DFT results

Crystal  Space group  Case  Method  Remark  Result
zinc-blende GaP  F-43m  N on P's site next to Zn on Ga's site, charge -1, atom: N with 3 Ga at 2.01 Å and 1 Zn at 2.13 Å, part of the defect  r²SCAN ΔSCF  such values missed their lab check; one k-point can split like atoms by about 0.3 eV  N 1s BE shift referenced to the nitrogen-on-phosphorus defect with charge 0 -0.64 eV; initial-state contribution to the N 1s core-level shift relative to substitutional N on the P site in charge state 0 -0.68 eV; core-hole screening contribution to the N 1s binding-energy shift with respect to substitutional N_P with charge 0 0.04 eV
HfZrO4  Pc  Si on Hf's site next to Si on Hf's site, polar orthorhombic phase, Hf and Zr in alternate (001) planes, charge +1, spin 1/2, about C1 symmetry, nucleus: Zr with 7 O at 2.05 to 2.66 Å, 2.66 Å from the atom with the most spin  hybrid DFT (HSE06)  a lower, rearranged state exists; the isotropic part is numerically unsure by about 3 MHz; the isotropic part lacks core polarization  A(⁹¹Zr) principal value (smallest in magnitude) 2.59 MHz; intermediate-magnitude principal value of the ⁹¹Zr hyperfine tensor 2.66 MHz; largest-magnitude principal value of the ⁹¹Zr hyperfine tensor 3.11 MHz
elementary step CH3NC(CH3)O* + O* → CH3C(O)NCH2* + OH* on Cu(111)  -  -  RPBE//rev-vdW-DF2  not checked against measurements  reaction energy with each species adsorbed separately 0.45 eV
Al2O3 on As-terminated In0.5Ga0.5As(001)  -  As atom (bonded to 1 Al at 2.42 Å, 1 Ga at 2.45 Å and 1 In at 2.62 Å; 4.9 Å from the defect's centre; 0.7 Å into the In0.5Ga0.5As from the interface) at an O vacancy (charge 0; 1.0 Å into the amorphous Al2O3 from the interface) in a stack  PBEsol ΔSCF on HSE06 geometries  atoms' shifts narrowly missed their lab check; one small model of the interface; the alloy is an ordered stand-in; includes a wider rearrangement of the stack  As 3d binding energy shift referenced to the average in the interior of defect-free In0.5Ga0.5As -0.40 eV; As 3d initial-state shift with respect to the average binding energy in the interior of the In0.5Ga0.5As without the defect -0.49 eV; final-state contribution to the As 3d binding-energy shift relative to the mean line inside defect-free In0.5Ga0.5As 0.09 eV
slab model of the orthorhombic Pca21 ZrO2 (010) surface (free-standing, 6 cation layers)  -  polar axis ∥ c, uncapped, 2×1 cell, Zr-site La doping in the surface cation plane, 2 La and 1 O vacancy per 54 Å²  r²SCAN+rVV10  not checked against measurements; includes a lasting rearrangement of the host  avg. effective CN of La 5.55; average bond length around lanthanum 2.421 Å; mean QTAIM charge of La 2.16 e; d_min(La–La) 4.66 Å; nearest oxygen vacancy–lanthanum distance 2.79 Å; average change in bond vectors far from the dopants 0.02 Å
InGaZnO4 (amorphous, quench rate = 3 K/ps)  -  O atom (bonded to 1 In and 3 Zn; 2.09 Å from the defect) at interstitial H (charge -1; as a hydroxyl; nearest metals Zn at 2.5 Å, In at 2.5 Å, Zn at 2.5 Å, In at 2.6 Å and Zn at 2.6 Å)  DFT (r2SCAN)  such values missed their lab check; a learned potential made the glass; it may ionize in a larger cell; metals trap two of the electrons, and in HSE06 such forms are almost never as stable as charge +1; includes a lasting rearrangement of the glass  oxygen-17 quadrupolar coupling C_Q 2.30 MHz; electric field gradient asymmetry parameter 0.34
a-InGaZnO (In:Ga:Zn = 1:3:6)  -  O atom (bonded to 1 In, 1 Ga and 2 Zn; 3.31 Å from the defect) at an O vacancy holding one H (charge +1; as H on metal; the missing O was bonded to 4 Zn; nearest metals Zn at 1.8 Å, Zn at 2.1 Å, Zn at 2.7 Å, Zn at 2.8 Å and Ga at 3.5 Å)  DFT (r2SCAN)  such values missed their lab check; a learned potential made the glass  oxygen-17 quadrupolar coupling C_Q -3.63 MHz; electric field gradient asymmetry parameter 0.52
MoBr4* → MoBr3* + Br* on Mo(110) precovered with 14.3 Al/nm²  -  slab cell with a surface area of 1.12 nm²  harmonic transition-state theory on rev-vdW-DF2  this method missed its lab check on clean surfaces' barriers; it may split as it lands; may be too fast, as any rise to the separated fragments isn't counted  lg(k_fwd/s⁻¹) at 200 °C 10.6; lg(k_fwd/s⁻¹) at 300 °C 11.0; lg(k_fwd/s⁻¹) at 400 °C 11.2
Pd(111) (clean surface)  -  ordered monolayer of the thiol C12H26S (R-SH → RS* + ½ H2, R = dodecyl)  BEEF-vdW on rev-vdW-DF2 geometries  not checked against measurements; r2SCAN+rVV10's magnetism here may be an artefact; a small difference, which magnifies errors  incremental reaction energy per added molecule (3.81 → 4.36 nm⁻², negative if exothermic) -1.2 eV; incremental reaction energy per added molecule (4.36 → 5.09 nm⁻², negative if exothermic) 0.2 eV
amorphous In-Zn oxide (In:Zn = 1:3)  -  O vacancy holding one H (charge 0; as H on metal; the missing O was bonded to 1 In and 3 Zn; nearest metals Zn at 1.6 Å, In at 2.1 Å, Zn at 2.1 Å, Zn at 2.1 Å and Zn at 3.1 Å)  DFT (r2SCAN)  not checked against measurements; a learned potential made the glass; it may ionize in a larger cell; this form is never the stable one in HSE06  standard deviation of the complete electron paramagnetic resonance line shape from hyperfine coupling to indium, gallium and hydrogen nuclei 92.4 mT; second-moment width √M2 of the full In, Ga and H ESR hyperfine envelope omitting the nucleus with the largest share of M2 4.8 mT; participation ratio (PR) of the spin density as a fraction of a roughly 150-atom cell 0.094
amorphous In-Ga-Zn oxide (In:Ga:Zn = 1:3:2)  -  O atom (bonded to 2 In and 1 Ga; 2.75 Å from the defect) at an O vacancy (charge 0; the missing O was bonded to 1 In and 2 Ga; nearest metals Ga at 1.8 Å, In at 1.8 Å, Ga at 2.8 Å, Ga at 3.3 Å and Zn at 3.3 Å)  DFT (r2SCAN)  such values missed their lab check; a learned potential made the glass  oxygen-17 quadrupolar coupling C_Q 5.74 MHz; electric field gradient asymmetry parameter 0.44
ordered AlSb0.125As0.875  F-43m  vanadium substituting for Al, ordered alloy, 16e site, 3As+1Sb neighbours, mean bond 2.49 Å, μi set to the pure elemental phases  r²SCAN with HSE06 band edges  not checked against measurements  formation energy for EF in the middle of the band gap 1.15 eV; energetically most favorable charge state, Fermi level halfway between VBM and CBM 0.00 e
Mg ad-cluster of 2 atoms on Co(0001)  -  lowest-energy structure found, unreacted with the surface  RPBE  the same calculation in r2SCAN+rVV10 missed its lab check  per-atom dissociation energy of the supported cluster into isolated adatoms 0.00 eV; reaction energy for cluster(N) → cluster(N−1) + isolated adatom, all adsorbed 0.01 eV; E_f/atom, referenced to the bulk metal -0.24 eV; average binding energy per atom of the supported cluster, free-atom reference (positive = bound) 1.58 eV
o-hafnium oxide  Pca2_1  La_Hf–Ta_Hf complex, charge -1, spin 1/2, about C1 symmetry, nucleus: O with 2 Hf at 2.06 to 2.16 Å, 1 Ta at 2.17 Å and 1 La at 2.89 Å, 2.17 Å from the atom with the most spin  hybrid DFT (HSE06)  the electron may be partly the host's own  ¹⁷O A-tensor eigenvalue of smallest magnitude 5.00 MHz; ¹⁷O principal hyperfine coupling constant (middle by magnitude) 6.60 MHz; ¹⁷O A-tensor eigenvalue of largest magnitude -7.00 MHz; core correction A1c to the ¹⁷O Fermi-contact hyperfine coupling 1.75 MHz
elementary step Al(C2H5)(acac)(ads) → Al(C2H5)(ads) + acac(ads) on NiAl(100) with Al termination  -  acac: acetylacetonate  RPBE//rev-vdW-DF2  this method puts whole depositions too far uphill  reaction energy with each species adsorbed separately -0.23 eV
aqueous H2O2/HF oxidation of the corner SiF-Si bond on an H-terminated Si10 cage representing Si(111)  -  nonconcerted oxidation, 3 additional explicit H₂O, 1 M preformed etchant complex  r²SCAN-D4/SMD//B3LYP-D4  this method missed its lab check; the change with temperature is unreliable  log10 of the per-bond transition state theory rate in s⁻¹ at 80 °C with 1 M preformed etchant complex 1.9